Calculated properties

DFT (r2SCAN) predicts that an O atom (bonded to 1 In, 1 Ga and 1 Zn; 3.85 Å from the defect) at interstitial H (charge -1; as a hydroxyl; nearest metals Ga at 2.4 Å, Zn at 2.5 Å, Zn at 2.9 Å, Zn at 2.9 Å and Ga at 3.1 Å) in a-InGaZnO4 (cooling rate 3 K/ps) (remark: not checked against measurements; a learned potential made the glass; metals trap two of the electrons, and in HSE06 such forms are almost never as stable as charge +1; without the cell's charged background, about 0.2 eV higher per unit of positive charge; with the core hole its sign may differ) has an initial-state contribution to the O 1s binding energy shift from the average over O atoms in the defect-free film of -0.08 eV and a defect-induced initial-state shift in the O 1s binding energy of the same atom of 0.22 eV.